## Ba8Mn8O21 in Pm
HSE06 results
net magnetic moment μ: 0.00 μB/atom

## V5S8 in C2/m
r2SCAN results
net magnetic moment μ: 0.00 μB/atom

## Y2SbO2 in I4/mmm
r2SCAN results
net magnetic moment μ: 0.00 μB/atom

## LiRhAl2 in Fm-3m
r2SCAN results
net magnetic moment μ: 0.00 μB/atom

## BiMo2O7(O3) in P21/m
r²SCAN+rVV10 results
remark: the magnetic order is undecided
net magnetic moment μ: 0.08 μB/atom

## BaMnF5 in P212121
r²SCAN+U results
remark: the magnetic order is undecided
net magnetic moment μ: 0.57 μB/atom

## ScTaN2 in P63/mmc
r2SCAN results
net magnetic moment μ: 0.00 μB/atom

## NbMnSi in P-62m
revTPSS results
net magnetic moment μ: 0.00 μB/atom

## Ba5Sb4 in Cmce
r2SCAN results
net magnetic moment μ: 0.00 μB/atom

## La2Si3O9 in P63/m
r²SCAN+rVV10 results
net magnetic moment μ: 0.00 μB/atom

## Li5TlCl8 in Cmmm
r2SCAN results
net magnetic moment μ: 0.00 μB/atom

## Bi2MgSnO6 in R3
r2SCAN results
net magnetic moment μ: 0.00 μB/atom

## CdZr(PO4)2 in C2/m
HSE06 results
net magnetic moment μ: 0.00 μB/atom

## Cu4SnP10 in R3m
r2SCAN results
net magnetic moment μ: 0.00 μB/atom

## MoNi9Ga2 in P4/mmm
r2SCAN results
net magnetic moment μ: 0.00 μB/atom

## RaBiO2I in Cmcm
r²SCAN+rVV10 results
net magnetic moment μ: 0.00 μB/atom

## MoSeS in P-3m1
r²SCAN+rVV10 results
net magnetic moment μ: 0.00 μB/atom

## YMnGe2 in Pbam
r2SCAN results
remark: the magnetic order is undecided
net magnetic moment μ: 0.88 μB/atom

## PbPr2Si2Se8 in Cc
r2SCAN results
remark: 4f moments left out
net magnetic moment μ: 0.00 μB/atom

## SrIn2O4 in Pnma
r2SCAN results
net magnetic moment μ: 0.00 μB/atom

## MnHf8Te6 in Pmmn
r2SCAN results
remark: the magnetic order is undecided
net magnetic moment μ: 0.00 μB/atom

## AlAsO4 in I41md
r2SCAN results
net magnetic moment μ: 0.00 μB/atom

## ordered In2Se0.5S2.5 in Pmmn
r²SCANh results
net magnetic moment μ: 0.00 μB/atom

## LaTh2Si6 in P6/mmm
r2SCAN results
net magnetic moment μ: 0.00 μB/atom

## ordered AgI1.5Cl0.5 in P-1
r²SCAN+rVV10 results
net magnetic moment μ: 0.00 μB/atom

## anti-CdI2-type Ti2O in P-3m1
r2SCAN results
net magnetic moment μ: 0.00 μB/atom

## inverse Heusler Mn2CoSi
r2SCAN results
net magnetic moment μ: 0.75 μB/atom

## Rh2FeGa in Fm-3m
r2SCAN results
net magnetic moment μ: 1.12 μB/atom

## TiIrSi in Pnma
r2SCAN results
net magnetic moment μ: 0.00 μB/atom

## ThPtP in P-6m2
r2SCAN results
net magnetic moment μ: 0.00 μB/atom

## Nb4O5 in Cmmm
r2SCAN results
net magnetic moment μ: 0.00 μB/atom

## CaBi2O5 in Pbca
r2SCAN results
net magnetic moment μ: 0.00 μB/atom